At the PBEsol level, Ba2 F5 (space group Ibam, orthorhombic) shows an incompressibility of 62 GPa.

According to r2SCAN, Al1 Cr1 Fe1 Hf1 (space group F-43m, cubic) has an incompressibility of 134 GPa.

According to rVV10, Br1 I1 S2 Sc2 (space group Pmm2, orthorhombic) has an incompressibility of 28 GPa.

According to MACE-MPA-0 (machine-learned potential), Cu2 Mg1 S2 Se2 Si1 (space group Fmm2, orthorhombic) has an incompressibility of 64 GPa.

According to PET-OMat-S (machine-learned potential), Mn1 Ta5 (space group Cmmm, orthorhombic) has an incompressibility of 196 GPa.

At the PET-OMat-S (machine-learned potential) level, As2 In5 P1 Sb2 (space group Imm2, orthorhombic) shows an incompressibility of 44 GPa.

According to PBEsol, Ir1 La3 Pt1 (space group C2/m, monoclinic) has an incompressibility of 58 GPa.

According to PBEsol, Mg4Pt2PdAg (space group R-3m) has an incompressibility of 109 GPa.

At the MACE-MPA-0 (machine-learned potential) level, Co2 Te2 Y7 (space group Imm2, orthorhombic) shows an incompressibility of 60 GPa.

According to MEAM (force field), Co7 Ni1 (space group Fm-3m, cubic) has an incompressibility of 210 GPa.

According to PET-OMAD-S (machine-learned potential), Ti2HfCN2 (space group P-3m1) has an incompressibility of 249 GPa.

At the PET-OMat-S (machine-learned potential) level, As3 La8 N1 S3 (space group R-3m, rhombohedral) shows an incompressibility of 63 GPa.